DFT results

heavily doped GaAs (F-43m) with 3.12% substitution of Ga by Ti ([Ti] = 6.9×10²⁰ cm⁻³), periodically repeated neutral impurity with -42m point symmetry, at the pure host's r2SCAN lattice constants, SOC not included | r²SCAN (remark: not checked against measurements; another form is close in energy, and other methods may prefer it) | average minority-spin Ti d-level energy in the conduction band above the valence-band edge: 1.91 eV | lower edge of the minority-spin Ti d resonance in the conduction band relative to the valence band maximum: 1.40 eV | top of the minority-spin Ti d-derived conduction-band states, measured from the valence band maximum: 2.83 eV | minority-spin Ti d-level occupancy in the CB: 0.0 % | fraction of the minority-spin Ti d conduction-band state localized on Ti: 53 %